Simulation summary

| formula | space group | case | method | substitution energy E_sub [eV] |
|---|---|---|---|---|
| Cd₂Hg₂Se₃Te | P1, triclinic | silver-on-mercury substitution (next to 2 Se and 2 Te), 1 in 8 | HSE | 0.9 |